Calculations on ZnInF6 [No. 148] (T/K = 300) with r2SCAN yield a phonon frequency at 50% of cumulative κ_lat (grain size 100 nm) of 56 cm^-1 and a phonon frequency at 90% of cumulative κ_lat (grain size 100 nm) of 187 cm^-1. Calculations on Co(IO3)2 [P21] (at 300 K) with r2SCAN yield a κph ∥ a of 2.6 W m-1 K-1, a κ_lat (b axis) of 1.5 W m-1 K-1 and a lattice thermal conductivity along [001] of 2.4 W m-1 K-1. Calculations on MgRu2O6 [P-31m] with r²SCAN and HSE06 yield an ε∞ of 7.75, an ionic contribution to the dielectric constant of 19.8, a refr. index of 2.78, a Δn of 0.997, a sub-gap reflectivity R of 0.222 and a high-frequency polarizability α∞ of 16.3 Å³ per formula unit. Calculations on ordered Ba0.5Sr0.5Si2 [No. 62] with r2SCAN yield a mean on-site force constant Φii of Ba of 67 N/m, a mean on-site force constant Φii of Sr of 41 N/m and a mean on-site force constant Φii of Si of 133 N/m.